We ran ωB97M-V//ωB97X-D3(BJ) on gaseous SiF2(NCO) (name: difluoro(isocyanato)silicon) and found that its root-mean-square radius of the orbital emptied by vertical ionization is 1.7 Å.
When gaseous CoCl2(PMe3) (name: dichloro(trimethylphosphine)cobalt) is calculated with ωB97M-V//ωB97X-D3(BJ) (remark: spin-contaminated), the root-mean-square radius of the orbital emptied by vertical ionization is 2.2 Å.
When gaseous GaMe2(SiCl3) (name: dimethyl(trichlorosilyl)gallium) is calculated with ωB97M-V//ωB97X-D3(BJ), the root-mean-square radius of the orbital emptied by vertical ionization is 2.3 Å.
We ran ωB97M-V//ωB97X-D3(BJ) on gaseous GaMe(NEt2) (name: (diethylamido)(methyl)gallium) and found that its root-mean-square radius of the orbital emptied by vertical ionization is 1.9 Å.
We ran ωB97M-V//ωB97X-D3(BJ) on gaseous Hf(vinyl)(OMe)3 (name: trimethoxo(vinyl)hafnium) and found that its root-mean-square radius of the orbital emptied by vertical ionization is 1.6 Å.
When gaseous GeH3(CF3) (name: (trifluoromethyl)germane) is calculated with ωB97M-V//ωB97X-D3(BJ), the root-mean-square radius of the orbital emptied by vertical ionization is 1.7 Å.
When gaseous SiMe2(NHSiMe3) (name: dimethyl(trimethylsilylamido)silicon) is calculated with ωB97M-V//ωB97X-D3(BJ), the root-mean-square radius of the orbital emptied by vertical ionization is 1.8 Å.
We ran ωB97M-V//ωB97X-D3(BJ) on gaseous In(OiPr)2 (name: diisopropoxoindium) and found that its root-mean-square radius of the orbital emptied by vertical ionization is 2.1 Å.